First-principles data

PBE0@PBE gives InGaSe2 (R3m) (+3% uniaxial strain along [1-100]) (remark: doubtful: a single step from semilocal orbitals may not be sound here) a theoretical direct band gap of 1.201 eV.